Simulation summary

r2SCAN meta-GGA predicts that As5 In6 Sb1 [P-4m2, No. 115] has a lowest optical-branch frequency at the BZ center (negative for an imaginary mode) of 35.31 1/cm, an isotropic average of the lattice thermal conductivity tensor at 300 K of 14.17 W m-1 K-1, a phonon thermal conductivity perpendicular to the c-axis at 300 K of 15.39 W m-1 K-1 and an average lattice thermal conductivity of the isotopically pure crystal at 300 K of 14.20 W m-1 K-1. DFT (PBEsol) gives Ge1 In1 N2 Nb4 [P-6m2, No. 187] an elastic constant C33 of 293.0 GPa, an elastic constant C44 of 125.5 GPa, a ν (Hill average) of 0.305, a v_L (polycrystal) of 6.023 km/s, an isotropic aggregate V_S of 3.192 km/s and a θ_D from the mean sound velocity of 435.0 K.